| formula | symmetry | functional | result |
|---|---|---|---|
| AuMgYb | No. 62 | r²SCAN | ε″ (interband, 0.5 eV) 97; ε″ (interband, 0.75 eV) 69; ε″ (interband, 1 eV) 41; ε″ (interband, 1.25 eV) 28; ε″ (interband, 1.5 eV) 25; ε″ (interband, 2 eV) 15 |
| Al<sub>9</sub>Pt<sub>2</sub>La<sub>3</sub> | No. 71 | r²SCAN | ε″ (interband, 3 eV) 14; ε″ (interband, 5 eV) 9.6 |
| Sn<sub>3</sub>Au<sub>2</sub>Ag<sub>4</sub> | No. 12 | r²SCAN | ε″ (interband, 0.5 eV) 83; ε″ (interband, 0.75 eV) 57; ε″ (interband, 1 eV) 36; ε″ (interband, 1.25 eV) 25; ε″ (interband, 1.5 eV) 24; ε″ (interband, 2 eV) 21 |
| Ca3Si5 | Fdd2 | r²SCAN | ε″ (interband, 0.5 eV) 34; ε″ (interband, 0.75 eV) 28; ε″ (interband, 1 eV) 23; ε″ (interband, 1.25 eV) 16; ε″ (interband, 1.5 eV) 19; ε″ (interband, 2 eV) 15 |
| Ni<sub>7</sub>GeSb<sub>2</sub>P<sub>2</sub> | No. 139 | r²SCAN | ε″ (interband, 3 eV) 10; ε″ (interband, 5 eV) 7.5 |
| Pt<sub>5</sub>SrSi<sub>3</sub> | No. 63 | r²SCAN | ε″ (interband, 0.5 eV) 48; ε″ (interband, 0.75 eV) 33; ε″ (interband, 1 eV) 27; ε″ (interband, 1.25 eV) 22; ε″ (interband, 1.5 eV) 21; ε″ (interband, 2 eV) 19 |
| GaZn<sub>3</sub>Au<sub>7</sub> | No. 12 | r²SCAN | ε″ (interband, 3 eV) 5.6; ε″ (interband, 5 eV) 4.8 |
| Ir<sub>4</sub>TiMg<sub>3</sub> | No. 123 | r²SCAN | ε″ (interband, 3 eV) 15; ε″ (interband, 5 eV) 8.2 |
| HfCoNiAl | F-43m | r²SCAN | ε″ (interband, 3 eV) 8.7; ε″ (interband, 5 eV) 14 |
| AuIrSc<sub>2</sub>C | No. 123 | r²SCAN | ε″ (interband, 3 eV) 8.8; ε″ (interband, 5 eV) 10 |
| Y<sub>6</sub>P<sub>5</sub>Te | No. 12 | r²SCAN | ε″ (interband, 3 eV) 9.1; ε″ (interband, 5 eV) 8.8 |
| AlPtTe<sub>4</sub> | No. 12 | r2SCAN+rVV10 | ε″ (interband, 3 eV) 11; ε″ (interband, 5 eV) 9.4 |
| Ir<sub>2</sub>Nb<sub>2</sub>Y | No. 139 | r²SCAN | ε″ (interband, 3 eV) 14; ε″ (interband, 5 eV) 15 |
| Co<sub>6</sub>ScSi<sub>6</sub> | No. 191 | r²SCAN | ε″ (interband, 3 eV) 19; ε″ (interband, 5 eV) 12 |
| CuMg<sub>6</sub>Si | No. 38 | r²SCAN | ε″ (interband, 3 eV) 8.6; ε″ (interband, 5 eV) 2.1 |
| AuGe3Te4 | Imm2 | r2SCAN+rVV10 | ε″ (interband, 3 eV) 13; ε″ (interband, 5 eV) 3.0 |
| MoWTa<sub>3</sub> | No. 12 | r²SCAN | ε″ (interband, 0.5 eV) 73; ε″ (interband, 0.75 eV) 46; ε″ (interband, 1 eV) 31; ε″ (interband, 1.25 eV) 26; ε″ (interband, 1.5 eV) 22; ε″ (interband, 2 eV) 22 |
| Au<sub>2</sub>Pd<sub>5</sub>La<sub>5</sub> | No. 12 | r²SCAN | ε″ (interband, 3 eV) 12; ε″ (interband, 5 eV) 7.1 |
| Al<sub>2</sub>Zn<sub>2</sub>Cu<sub>3</sub> | No. 166 | r²SCAN | ε″ (interband, 3 eV) 14; ε″ (interband, 5 eV) 5.0 |
| Ga<sub>3</sub>ZnSc<sub>3</sub>Ge<sub>2</sub> | No. 189 | r²SCAN | ε″ (interband, 0.5 eV) 26; ε″ (interband, 0.75 eV) 36; ε″ (interband, 1 eV) 33; ε″ (interband, 1.25 eV) 42; ε″ (interband, 1.5 eV) 41; ε″ (interband, 2 eV) 24 |
| Ta2VIr | P42/mmc | r²SCAN | ε″ (interband, 3 eV) 18; ε″ (interband, 5 eV) 9.1 |
| Ga<sub>2</sub>ZnNi<sub>2</sub> | No. 127 | r²SCAN | ε″ (interband, 0.5 eV) 44; ε″ (interband, 0.75 eV) 20; ε″ (interband, 1 eV) 13; ε″ (interband, 1.25 eV) 20; ε″ (interband, 1.5 eV) 28; ε″ (interband, 2 eV) 26 |
| YbPdPb | P-62m | r²SCAN | ε″ (interband, 3 eV) 9.8; ε″ (interband, 5 eV) 7.1 |
| In<sub>2</sub>ScY<sub>2</sub> | No. 71 | r²SCAN | ε″ (interband, 0.5 eV) 42; ε″ (interband, 0.75 eV) 26; ε″ (interband, 1 eV) 24; ε″ (interband, 1.25 eV) 22; ε″ (interband, 1.5 eV) 19; ε″ (interband, 2 eV) 12 |